First-principles data

According to RPBE//r2SCAN+rVV10, the reaction Ga(CH3)3* → Ga(CH3)3(g) at the added Ga atom (originally bonded to 6 F) on GaF3(01-12) with a single GaF3 unit added (2.01 nm² cell) (remark: not checked against measurements; a state may be metastable) has an energy to desorb the etch product of 0.82 eV.
At the HISS level, interstitial O in amorphous InGaZnO4 of low density (4.75 g/cm³) (at a site where it rests at charge 0 as a peroxide ion, with O bonded to Ga at 1.90 Å, Ga at 1.95 Å, and O bonded to Zn at 2.07 Å, In at 2.33 Å, Fermi level at the conduction band minimum, against ½O2) (remark: a learned potential made the glass; not checked against measurements, and a related check on crystals missed; one site in one model) shows a formation energy at charge 0 of 0.96 eV and a formation energy at charge -2 of -1.92 eV.
According to r²SCAN, the Σ41 (540)[001] symmetric tilt grain boundary in fcc Ir (remark: this method missed its lab check) has a grain boundary energy (γgb) of 1.605 J m⁻² and a V_exc per unit area of 0.29 angstrom.
At the RPBE//rev-vdW-DF2 level, CCHCCHC adsorbed on the Rh (111) facet (remark: the same calculation in rev-vdW-DF2 missed its lab check) shows an energy of formation from CH4(g) and H2(g) of 7.58 eV.
At the ωB97M-V//ωB97X-D3(BJ) level, SiH3 elimination from gaseous Si(SiH3)F2⁺ yielding SiF2⁺ (remark: not checked against measurements) shows an energy of dissociation at 0 K of 4.51 eV.
At the rev-vdW-DF2//r2SCAN+rVV10 level, WCl5 adsorbed on a full inhibitor layer of aniline (bound by aniline → C6H6N* + ½ H2; 4.5 per nm²) on clean TiN(100) surface (1.78 nm² cell) (remark: not checked against measurements; its electronic state is in doubt; the adsorbed precursor is ionized, so this holds only at about one per cell) shows a molecular ΔE_ads (negative for binding) of -0.69 eV.
According to rev-vdW-DF2, an ordered monolayer of the alcohol C12H26O (R-OH → RO* + ½ H2, R = dodecyl) on bare Ru(0001) substrate (4.54 molecules per nm², 2 per cell) (remark: this kind of calculation missed its lab check; such tilts were far too large) has a mean polar angle of the tail axes w.r.t. the surface normal of 39.5 degrees.
According to transition-state theory on rev-vdW-DF2//r2SCAN+rVV10, the ligand transfer F* + SiCl2(CH3)2 → Cl* + SiFCl(CH3)2, which hands Cl to a top Sn atom (originally bonded to 6 F) on SnF4 surface with (001) orientation (1.65 nm² cell) (remark: r2SCAN+rVV10 missed its lab check on barriers; a higher saddle may lie on the way) has a log10 of the reaction rate per free site (s⁻¹) from the gas at 1 Torr and 150 °C of -5.5, a log10 of the reaction rate per free site (s⁻¹) from the gas at 1 Torr and 250 °C of -4.5, a log10 of the reaction rate per free site (s⁻¹) from the gas at 1 Torr and 350 °C of -3.8, a log10 of the kinetic constant in s⁻¹ for the adsorbed molecule passing over the barrier at 150 °C of 2.1, a log10 of the kinetic constant in s⁻¹ for the adsorbed molecule passing over the barrier at 250 °C of 4.2 and a log10 of the kinetic constant in s⁻¹ for the adsorbed molecule passing over the barrier at 350 °C of 5.6.